- (-111) HfF4, reaction Hf(NMe2)2* + F* + HNMe2(g) → Hf(NMe2)3* + HF(g) at a top Hf atom (originally bonded to 6 F), surface area of 1.78 nm² per cell: RPBE//r2SCAN+rVV10 (remark: not checked against measurements; a state may be metastable) ligand uptake energy (negative = exothermic) 2.08 eV
- m-ZrO2(-111) fluorinated to 18.0 F per nm², reaction Zr(OiPr)* + F* + iPrOH(g) → Zr(OiPr)2* + HF(g) at a top Zr atom (originally bonded to 6 F; already out on the surface, 6.4 Å from its lattice site), for a reconstructed variant of the surface, lateral cell area 1.33 nm²: r2SCAN+rVV10 (remark: not checked against measurements; includes a rearrangement of the surface; the last uptake includes an O atom's return to its site; the surface has many rebuilt forms, and lower ones may exist; the surface is metastable, as it has a lower form) ligand uptake energy (negative = exothermic) -0.06 eV
- α-AlF3(11-20), reaction AlBr* + F* + SiBr4(g) → AlBr2* + SiFBr3(g) at a top Al atom (originally bonded to 5 F), 1.39 nm² cell: rev-vdW-DF2//r2SCAN+rVV10 (remark: not checked against measurements; a state may be metastable) ligand uptake energy (negative = exothermic) 0.33 eV
- (001) CuCl2, reaction Cu* + Cl* + CH3COOH(g) → Cu(CH3COO)* + HCl(g) at a top Cu atom (originally bonded to 4 Cl), surface area of 1.67 nm² per cell: r2SCAN+rVV10 (remark: not checked against measurements; a lower magnetic state may exist) ligand uptake energy (negative = exothermic) 0.50 eV
- CoCl2(10-14) surface with one added formula unit of CoCl2, reaction CoBr* + Cl* + HBr(g) → CoBr2* + HCl(g) at the added Co atom (originally bonded to 4 Cl), surface area of 1.49 nm² per cell: rev-vdW-DF2//r2SCAN+rVV10 (remark: not checked against measurements; its electronic state is in doubt) ligand uptake energy (negative = exothermic) -0.29 eV
- fluorinated α-Al2O3(0001), with 10.2 F per nm², reaction Al* + F* + Al(CH3)3(g) → Al(CH3)* + AlF(CH3)2(g) at a top Al atom (originally bonded to 3 F and 3 O), in a rebuilt form of the surface, 1.37 nm² cell: RPBE//r2SCAN+rVV10 (remark: not checked against measurements; a state may be metastable; the surface has many rebuilt forms, and lower ones may exist) ligand uptake energy (negative = exothermic) -0.35 eV
- chlorinated monoclinic HfO2(-111), with 9.2 Cl per nm², reaction Hf(CH3COO)3* + Cl* + CH3COOH(g) → Hf(CH3COO)4* + HCl(g) at a top Hf atom (originally bonded to 4 O and 3 Cl), 1.31 nm² cell: rev-vdW-DF2//r2SCAN+rVV10 (remark: not checked against measurements; includes the strain of a crowded layer; may include a rearrangement of the surface) ligand uptake energy (negative = exothermic) -0.23 eV